According to r²SCAN+U, Mn$_{6}$(PO$_{4}$)$_{4}$·H$_{2}$O (space group Cc) has an electron occupation of the 2p subshell per oxygen atom of 5.1 and a mean energy of the filled oxygen 2p states measured from the valence band edge of -4.20 eV. According to r²SCAN, Ca2Cu3Ga2 (space group C2/m) has an electron occupation of the 3d subshell per copper atom of 9.8, a mean energy of the filled copper 3d states measured from the Fermi level of -3.19 eV, an electron occupation of the 4s subshell per gallium atom of 1.5, a mean energy of the filled gallium 4s states measured from the Fermi level of -6.48 eV, an electron occupation of the 4p subshell per gallium atom of 3.1 and a mean energy of the filled gallium 4p states measured from the Fermi level of -2.48 eV. At the r²SCAN+rVV10 level, KCaI2Br (space group P21/m) shows an electron occupation of the 3p subshell per potassium atom of 6.0, a mean energy of the filled potassium 3p states measured from the valence band edge of -12.35 eV, an electron occupation of the 5p subshell per iodine atom of 5.7, a mean energy of the filled iodine 5p states measured from the valence band edge of -1.24 eV, an electron occupation of the 4p subshell per bromine atom of 5.8 and a mean energy of the filled bromine 4p states measured from the valence band edge of -1.12 eV. At the r²SCAN level, Sc4Cu3Ga (space group R-3m) shows an electron occupation of the 3d subshell per scandium atom of 1.9, a mean energy of the filled scandium 3d states measured from the Fermi level of -1.92 eV, an electron occupation of the 3d subshell per copper atom of 9.7, a mean energy of the filled copper 3d states measured from the Fermi level of -3.33 eV, an electron occupation of the 4s subshell per gallium atom of 1.3 and a mean energy of the filled gallium 4s states measured from the Fermi level of -6.64 eV.